{"compound": "barium manganese arsenide", "space_group": "I4/mmm, no. 139", "method": "DFT (LDA)", "ΔE_f [eV atom⁻¹]": -0.55}